Calculated properties

## clean Ge(111)-(2×2) adatom reconstruction, reaction Ge2H6(g) → Ge2H5* + H* (dissociative adsorption; Ge2H5 goes to the Ge adatom and H to the Ge rest atom) at an adatom and the nearest rest atom (bare Ge and bare Ge), 1.66 nm² cell
r2SCAN+rVV10 results
d(Ge-Ge) of the new bond, product: 2.45 Å
d(H-Ge) of the new bond, product: 1.54 Å

## clean Mo(110), surface Mo atom (bonded to 2 H and 10 Mo; 0.1 Å above the adsorbate-free surface's top heavy atom) beside reacted SiH3(NMe2) (split into C2H6NSi (on Mo) and 3 × H (on Mo)), coverage 0.89 per nm²
r2SCAN on r2SCAN+rVV10 geometries results
remark: other products may be lower
Bader effective charge of molybdenum in the ground state: 0.26 e
q_Bader(Mo) with the core hole (hole charge included): -0.17 e

## Pt, nearest-neighbor V_{Pt}–Au_{Pt} pair, in the lowest form on its migration path
RPBE results
remark: a rival form or path lies close; the same calculation in PBEsol missed its lab check
relaxation volume: -4.5 Å³

## single adatom of Ni at a step of type A (square microfacet) on Os(0001)
PBEsol results
adsorption energy difference between the foot of the step and the terrace (step minus terrace, negative if the step is favored): -1.097 eV

## ZnTe, Auᵢ center
HSE06 results
remark: a lower state may be missing; this method missed its lab check
maximum stable charge state: 1 e
minimum stable charge state: -1 e

## rutile SnO₂ [P4₂/mnm], P_{O} center, net spin 1 μB at charge +4 and 0 μB at charge +3
HSE06 results
remark: it has rearranged away from the named sites; one charge is never the lowest (negative U); the same atoms are lower as another defect; an unsure charge correction; such values missed their lab check
Franck–Condon relaxation energy in charge state +4 after a vertical transition from charge state +3: 0.55 eV
Huang–Rhys factor in charge state +4, starting from the geometry of charge state +3: 13
effective phonon energy ħΩ in charge state +4, along the +4/+3 configuration coordinate: 29 meV
effective phonon energy ħΩ in charge state +3, along the +4/+3 configuration coordinate: 23 meV
photoluminescence linewidth at 0 K for recombination of a valence-band hole with the defect in charge state +3: 0.44 eV

## TiSi₂ [Fddd], freestanding 2.98 nm (001) film, with a the shortest axis and c the longest, 14 atomic layers, with 5.1 H atoms/nm² adsorbed in an ordered layer on the top face, 300 K, current along [100]
RPBE on rescaled r2SCAN geometries results
remark: not checked against measurements
ballistic conductance per unit width for a Fermi level shift of -0.2 eV: 24.0 G₀/nm
ballistic conductance per unit width for a Fermi level shift of -0.1 eV: 22.5 G₀/nm
ballistic conductance per unit width for a Fermi level shift of +0.1 eV: 19.8 G₀/nm
ballistic conductance per unit width for a Fermi level shift of +0.2 eV: 19.8 G₀/nm

## AlNi [Pm3̄m], under a constant hydrostatic pressure of 8 GPa, in tension along [100], other stresses relaxed, stress and strain counted from the hydrostatic state
r2SCAN results
remark: past the first instability in r2SCAN
true stress at 37.5% elongation: 34.4 GPa

## InSb (F-43m) with Ga on 3.12% of the In sites (4.5×10²⁰ cm⁻³), periodic array of neutral dopants, at the undoped r2SCAN+rVV10 lattice, no spin-orbit coupling
LAK on r2SCAN geometries results
remark: not checked against measurements
electron–dopant coupling strength (RMS matrix element × cell volume, Δk = 0.83 Å⁻¹, 0.74 eV from the CB edge): 91 eV Å³

## amorphous 4:1:1 indium-gallium-zinc oxide, O atom (bonded to 1 In, 1 Ga and 1 Zn; 3.03 Å from the defect) at an O vacancy holding one H (charge -1; as H on metal; the missing O was bonded to 2 In, 1 Ga and 1 Zn; nearest metals Zn at 2.0 Å, In at 2.2 Å, In at 2.3 Å, Ga at 2.5 Å and Ga at 3.3 Å)
r2SCAN results
remark: not checked against measurements; a learned potential made the glass; it may ionize in a larger cell; metals trap two of the electrons, and in HSE06 such forms are almost never as stable as charge +1; without the cell's charged background, about 0.2 eV higher per unit of positive charge; with the core hole its sign may differ
O 1s binding energy shift without final-state effects, relative to the O average in the defect-free film: -0.34 eV
initial-state ΔBE(O 1s) vs. the same atom without the defect: -0.19 eV

## amorphous oxide of Ga and Zn in the atomic ratio 5:1, Ga atom (bonded to 4 O at 1.80 to 1.90 Å) (the higher in coupling of 2 such), defect-free, quenched sample 3
r2SCAN results
remark: such values missed their lab check; a learned potential made the glass
gallium-71 quadrupolar coupling C_Q: 17.7 MHz
EFG tensor asymmetry: 0.61

## bare Ni(111), Cl atom (bonded to 3 Ni of the surface) of the adsorbed product of the step MoO2Cl2 → MoO2Cl* + Cl*, coverage 1.20 per nm²
r2SCAN+rVV10 results
remark: the product may have lower forms
shortest Cl–Ni bond length to the surface: 2.29 Å
distance from Cl to the farthest surface Ni atom bonded to it: 2.30 Å
z − z(top heavy atom of the adsorbate-free surface): 1.8 Å

## oxygen vacancy (V_O) in the vicinity of the GeO₂/Ge(110) interface, 4.4 Å into the amorphous GeO2 from interface 1, at a site bonded to 2 Ge
TASK results
remark: one site in one model; the same calculation in HSE06 missed its lab check
defect effective U parameter centered on charge state +1: -0.99 eV

## GaAs, nearest-neighbor V_{Ga}–Si_{As} pair, charge -2, C3v symmetry, local vibrational mode: the only one, 2-fold degenerate
r2SCAN results
fractional contribution of the defect's silicon atom to the kinetic energy of the mode: 0.78
squared amplitude of the normalized mass-weighted eigenvector on a Ga atom 2.40 Å from the defect Si, largest of 3 such values: 0.07
kinetic energy fraction of the mode localized on the 2nd largest contributor of the 3 Ga neighbors at 2.40 Å from the defect Si: 0.07
kinetic energy fraction of the mode localised on the 3rd largest contributor of the 3 Ga neighbours at 2.40 Å from the defect Si: 0.07

## amorphous 1:2:1 indium-gallium-zinc oxide, O atom (neighbours Ga at 1.85 Å (which has 4 O), Zn at 1.88 Å (4 O), In at 2.09 Å (5 O)), defect-free, quenched sample 8, rearranged to a lower form, 1 eV broadening, energy scale calibrated to ZnO's measured peak
r2SCAN with a full core hole results
remark: such values missed their lab check; a learned potential made the glass
photon energy at which the O K-edge absorption cross section first reaches 0.25 Mb: 532.15 eV
O K-edge XAS centroid (528–548 eV): 538.49 eV
O K-edge XAS peak position (1st of 4 peaks): 534.4 eV
O K-edge XAS peak position (peak 2 of 4): 536.4 eV
energy position of peak 3 of 4 in the O K-edge absorption spectrum: 539.9 eV
energy of the 4th of 4 peaks in the oxygen K-edge X-ray absorption spectrum: 545.2 eV

## Sn-O cleavage by aqueous acetic acid in a Sn(OH)₃-OSn(OH)₃ cluster representing SnO₂, 3 further explicit waters, etchant at 1 mol/L, an alternative to the lowest path found, a path on which the metal first binds the new group
ωB97M-V/C-PCM//B3LYP-D4 results
remark: this method missed its lab check; the metal has fewer neighbors than in many solids, so may react far more easily than its film; the metal may hold too few waters; ωB97M-V's barriers on metals are below measured ones; forms with a further bridge, which can be much lower, were left out
Gibbs free energy of activation ΔG‡ at 25 °C for the greatest climb from the reactants or any previously reached minimum: 68.5 kJ/mol

## NbC [Fm3̄m], in tension along [111], other stresses relaxed
r2SCAN results
lowest phonon frequency at 10% tensile strain (small-supercell wavevectors, translational modes excluded, negative if imaginary): 1.25 THz

## interstitial H in amorphous In-Ga-Sn oxide (In:Ga:Sn = 1:1:1), charge -1, as a hydroxyl whose O is bonded to Sn at 2.06 Å, In at 2.26 Å, with the next O 1.47 Å from H
r2SCAN results
remark: a learned potential made the glass; this method's wavenumbers just missed their lab check
harmonic O–H stretch wavenumber: 2874 cm⁻¹
O–H distance: 1.005 Å
Bader charge on H: 0.63 e

## additional F atom in a-Ti₄₂C₁₇N₄₁, mean over cells, without zero-point energy
RPBE on rescaled r2SCAN geometries results
remark: not checked against measurements; a site's energy may be too low, if the glass itself settled; a cell of the glass isn't fully settled; the settled glass's own saddles weren't calculated, which makes the barrier unsure; a most stable site has a host atom moved to another place, and a lower one may have been missed; the glass itself settled at a site, which makes this unsure; for H in metallic glasses such barriers are mostly above the measured ones; a learned potential made the glass
E_a,diff: 2.48 eV

## 4H-SiC, nearest-neighbor O_{C}–Al_{Si} pair, 4H polytype, charge 0, spin 1/2, on the hexagonal site of C and the quasi-cubic site of Si, about C1 symmetry, nucleus: Si with 4 C at 1.87 to 1.89 Å, 2.9 Å from the atom with the most spin, the 3rd highest in isotropic coupling's size of 3 such
HSE06 results
remark: the isotropic part lacks core polarization
weakest principal silicon-29 hyperfine coupling: -27.1 MHz
middle principal silicon-29 HFC value by magnitude: -28.4 MHz
²⁹Si principal hyperfine coupling constant of largest magnitude: -34.5 MHz

## amorphous SiO2 with 4.1 OH per nm², etch step (*O)2Si(OH)2 + H2O(g) → (*O)Si(OH)3 + *OH (H2O breaking the Si-O back bond), at a site where one Si atom starts bonded to O at 1.60, O at 1.63, O at 1.64, O at 1.64 Å, 1.45 nm² cell
ωB97M-V//r2SCAN+rVV10 with a CCSD(T) cluster correction results
remark: r2SCAN+rVV10 missed its lab check on barriers; a higher saddle may lie on the way; one patch of a glass that a learned potential made; one site of one small amorphous model; the surface is metastable, as it has a lower form
energy barrier for the back reaction: 1.09 eV

## tungstenite (WS₂) [P6₃/mmc], V_{W} center, net spin 0 μB at charge 0 and 1 μB at charge -1
DD-r2SCAN results
remark: such values missed their lab check
photoluminescence linewidth at 0 K for recombination of a valence-band hole with the defect in charge state -1: 0.07 eV

## the gas-phase protolysis Sb(N(CH3)2)3 + CH3OH → Sb(N(CH3)2)2(CH3O) + HN(CH3)2
transition-state theory with Eckart tunneling on PBE0-D3(BJ)//ωB97X-D3(BJ) results
remark: the same calculation in ωB97M-V missed its lab check on rates
log₁₀ of the rate coefficient in cm³ molecule⁻¹ s⁻¹ at 100 °C in the high-pressure limit: -15.6
log₁₀ of the rate coefficient in cm³ molecule⁻¹ s⁻¹ at 200 °C in the high-pressure limit: -15.4
log₁₀ of the rate coefficient in cm³ molecule⁻¹ s⁻¹ at 300 °C in the high-pressure limit: -15.2
log₁₀ of the rate coefficient in cm³ molecule⁻¹ s⁻¹ at 400 °C in the high-pressure limit: -15.1

## bare NiSi(010), in the setting Pnma, whose b is the shortest axis, O atom (bonded to C and Ti, and to Si of the surface; one of 2 alike) of intact adsorbed Ti(OiPr)4, coverage 0.44 per nm²
r2SCAN on r2SCAN+rVV10 geometries results
remark: the thin slab distorts; the surface is metastable, as it has a lower form; partly dissociated, with a bond stretched by over 18%
Bader effective charge of oxygen in the ground state: -1.37 e
q_Bader(O) with the core hole (hole charge included): -0.84 e
number of electrons gained by the adsorbate on core-hole formation from Bader analysis, which overestimates the charge transfer: 0.47
max–min spread in initial-state O 1s chemical shifts among like atoms: 0.14 eV

## amorphous 1:3:2 indium-gallium-zinc oxide, Zn atom (bonded to 4 O; 3.78 Å from the defect) at an O vacancy holding one H (charge -1; as H on metal; the missing O was bonded to 2 In, 1 Ga and 1 Zn; nearest metals Ga at 2.1 Å, In at 2.2 Å, Zn at 2.2 Å, In at 2.4 Å and Zn at 3.2 Å)
r2SCAN results
remark: not checked against measurements; a learned potential made the glass; it may ionize in a larger cell; metals trap two of the electrons, and in HSE06 such forms are almost never as stable as charge +1; without the cell's charged background, about 0.2 eV higher per unit of positive charge; with the core hole its sign may differ
Zn 1s binding energy shift without final-state effects, relative to the Zn average in the defect-free film: -0.40 eV
initial-state ΔBE(Zn 1s) vs. the same atom without the defect: -0.02 eV

## MgO, nearest-neighbor V_{Mg}–Ti_{Mg} pair, charge -2, spin 1, about C2v symmetry, nucleus: O with 6 Mg at 2.07 to 2.18 Å, 4.7 Å from the atom with the most spin, mean of 4 alike
r2SCAN on HSE06 geometries results
remark: in a test radical the isotropic part was over 25% off the all-electron value
isotropic part of the ¹⁷O hyperfine tensor: -0.44 MHz
¹⁷O dipolar hyperfine coupling T (A∥ = a_iso + 2T): -0.13 MHz

## a-InGaZnO₄ (cooling rate 270 K/ps), O atom (bonded to 1 In, 1 Ga and 1 Zn; 2.79 Å from the defect) at an O vacancy with one H 3.6 Å away (charge -1; as H on metal; the missing O was bonded to 2 In and 1 Ga; the metals nearest to the vacant site are Zn at 1.5 Å, In at 1.9 Å, Zn at 2.1 Å, Zn at 2.6 Å and Ga at 3.0 Å)
r2SCAN results
remark: such values missed their lab check; a learned potential made the glass; metals trap two of the electrons, and in HSE06 such forms are almost never as stable as charge +1; includes a lasting rearrangement of the glass
C_Q(¹⁷O): 6.15 MHz
EFG tensor asymmetry: 0.36

## interstitial oxygen near the interface between amorphous Al₂O₃ and the underlying amorphous InGa₃Zn₂O₈, 5.4 Å into the amorphous Al2O3 from interface 1, bonded to 1 Al + 1 O at charge 0, bonded to 3 Al at charge -2
HSE06 results
remark: one site in one model; shallow levels aren't counted
thermodynamically stable charge state with E_F at the valence band maximum of amorphous InGa₃Zn₂O₈: 0.00 e
q at E_F = E_CBM of amorphous InGa₃Zn₂O₈: -2 e

## ordered Hf₀.₅Zr₀.₅O₂ [Pc], nearest-neighbor Ta_{Hf}–C_{O} pair, polar orthorhombic phase, Hf and Zr in alternate (001) planes, charge -1, on the O site with 2 Hf at 2.12 to 2.24 Å and 2 Zr at 2.15 to 2.26 Å, atom: C with 1 Ta at 1.94 Å, 2 Zr at 2.15 to 2.22 Å and 1 Hf at 2.22 Å, part of the defect
r2SCAN results
ground-state partial charge on carbon from Bader analysis: -1.66 e

## amorphous oxide of Ga and Zn in the atomic ratio 1:2, H atom (of a hydroxyl; nearest O at 1.037 and 1.50 Å; its O has Ga at 1.88 Å (which has 4 O), Zn at 1.98 Å (4 O)) at interstitial H (charge +1; as a hydroxyl; nearest metals Ga at 2.3 Å, Zn at 2.4 Å, Ga at 2.4 Å, Ga at 2.6 Å and Zn at 2.7 Å)
r2SCAN results
remark: such values missed their lab check, which had only other elements; a learned potential made the glass
²H quadrupolar coupling constant (C_Q): 0.121 MHz
EFG tensor asymmetry: 0.17

## clean (001)-oriented monoclinic HfO₂ surface, Cl atom (in AlCl2; bonded to Al) of reacted AlCl3 (split into AlCl2 (on Hf and O) and Cl (on Hf)), coverage 0.95 per nm²
r2SCAN ΔSCF on r2SCAN+rVV10 geometries results
remark: not checked against measurements; the surface is metastable, as it has a lower form; other products may be lower
Cl 2p3/2 core-level shift (CLS) from the line of Cl bound to Al in gas-phase AlCl₃: -2.43 eV
initial-state term of ΔE_B(Cl 2p3/2) relative to Cl attached to Al in AlCl₃ gas: -1.46 eV
final-state component ΔE_final of the Cl 2p3/2 shift from Cl bonded to Al in AlCl₃ gas: -0.97 eV

## NbAs [I41md], free-standing 0.68 nm thick (112) film, 6 atomic layers, unlike faces with the top one Nb-terminated, with 3.2 Cl atoms/nm² adsorbed in an ordered layer on the top face
RPBE on rescaled r2SCAN geometries results
remark: functionals differ widely on its moments
maximum atomic magnetic moment: 0.62 μ_B
minimum local magnetic moment (negative if antiparallel to the largest): -0.02 μ_B
summed site magnetic moments Σm_i per 13-atom cell: 2.03 μ_B